ZnGaInO4 in P2/m, point defect Se_O, Ga and Zn ordered in rows, charge +1, spin 1/2, on the O site with 2 Ga and 2 Zn at a mean 2.03 Å, about Cs symmetry, nucleus: In with 6 O at 2.13 to 2.25 Å, 4.65 Å from the atom with the most spin, mean of 2 alike
functional: DD-PBE0 on HSE06 geometries
remark: this charge is never the stable one; the isotropic part lacks core polarization
A_iso(¹¹⁵In): -17.3 MHz
axial hyperfine parameter b for indium-115 (with A∥ = a + 2b): 0.74 MHz